Computed values

GAM gives the (1 0 0) surface of IrGeP (Pmn2_1) (10.1-Å-thick slab) a work function φ of 4.6 eV.